Calculated properties

A-type La$_{2}$O$_{3}$, substitutional vanadium on the La site, charge 0, spin 1, about C3v symmetry, nucleus: La with 7 O at 2.36 to 2.75 Å, 3.93 Å from the atom with the most spin, mean of 6 alike | HSE06 (remark: hardly checked against measurements for such a metal; the isotropic part lacks core polarization) | A$_{iso}$(¹³⁹La) -1.76 MHz | anisotropic ¹³⁹La hyperfine coupling constant b (A∥ = a + 2b) -0.21 MHz